First-principles data

CsReCl6 (R-3)
functional: MS-B86bl
density of electronic states g(E) within roughly 0.2 eV on either side of the Fermi level: 0.650 states/eV per atom
degree of spin polarisation around EF: 100 %
highest spin magnetic moment among all atomic sites: 1.629 μB